First-principles data

optB86b-vdW predicts that ordered LaTa2Si0.5Ge1.5C (I4mm, #107) (remark: doubtful: it includes the strain energy of another functional's geometry) has a mixing enthalpy with respect to P4/mmm LaTa2Si2C and P4/mmm LaTa2Ge2C of -0.784 meV atom⁻¹.